At the DFT (r2SCAN) level, CaLa2PtN (space group P4/mmm) shows a softest optical mode frequency at q = 0 (negative if unstable) of -27.68 1/cm.
According to DD-RSH-CAM, zinc-blende ZnTe (-0.5% (001) biaxial strain) has a theoretical lowest direct bandgap of 2.615 eV. As measured, unstrained ZnTe (cubic, F-43m) has a band gap of 2.25 eV (300 K).
At the DD-r2SCANH level, rhombohedral Cd₂Zn₂S₃Se (space group R3m, no. 160) shows a theoretical lowest direct bandgap of 2.674 eV.
According to MACE-MPA-0 (machine-learned potential), cubic TiRhCuAl (space group F4̄3m, no. 216) has an arithmetic mean of the Voigt and Reuss shear moduli of 45.74 GPa, an E_VRH of 125.7 GPa, an elastic tensor component C11 of 184.8 GPa, an elastic tensor component C12 of 156.5 GPa, an elastic tensor component C44 of 94.84 GPa and a Poisson's ratio from the Hill-averaged bulk and shear moduli of 0.374.
According to DFT (r2SCAN), CoSi (space group R-3m) has an average DOS within approximately ±0.2 eV of the Fermi level of 0.704 states/eV per atom, an average band velocity magnitude at EF of 3.744 10⁵ m/s, an orientationally averaged unscreened plasma frequency of 5.542 eV and a mean ρ0 × λ over crystal directions of 7.577 10⁻¹⁶ Ω m².
At the PET-OMat-S (machine-learned potential) level, rhombohedral SrMgSe₂ (space group R3̄m, no. 166) (+0.5% (0001) biaxial strain) shows a strain energy Es of 0.370 meV atom⁻¹ and a mean biaxial stress (tension positive) of 0.457 GPa.
At the DFT (r2SCAN) level, HgZn3Te2S2 (space group Cm) shows a formation energy of -0.54 eV atom⁻¹.
According to DFT (r2SCAN), ScInN2 (space group R3m) (-1% biaxial strain in the (0001) plane) has a strain energy Es of 2.879 meV atom⁻¹ and a mean biaxial stress (tension positive) of -2.885 GPa.